Ti at an Al site of the [1̄11] Σ7 (321) symmetric tilt grain boundary in NiAl with the CsCl structure, solute coverage of one atom per 0.92 nm² by r²SCAN (remark: not checked against measurements) -> Rice-Wang ΔW_sep per solute, most favorable free-surface site on either side of the fracture (< 0 embrittling) 0.12 eV, change in work of separation per area, solute in the most favourable surface site on either side of the fracture 0.02 J/m2, E(solute at its most stable site on either fracture surface) − E(solute substituted in bulk NiAl) -0.24 eV
F at the fcc Cu Σ27(115)[11̄0] symmetric tilt grain boundary, solute coverage of one atom per 1.00 nm² by RPBE (remark: only its sign in r2SCAN was checked against measurements) -> Rice-Wang ΔW_sep per solute, most favorable free-surface site on either side of the fracture (< 0 embrittling) -2.35 eV